Simulation summary

cubic yttrium oxide (Ia-3), F substituting for O complexed with an O-site vacancy, charge 0, spin 1/2, about C1 symmetry, nucleus: Y with 4 O at 2.22 to 2.35 Å and 1 F at 2.58 Å, with the most spin / r²SCAN on HSE06 geometries (remark: hardly checked against measurements for such a metal; the orbital term is left out, and may be large; the isotropic part lacks core polarization) / isotropic ⁸⁹Y hyperfine coupling a: -48.9 MHz / axial ⁸⁹Y hyperfine coupling b (A∥ = a + 2b): -4.55 MHz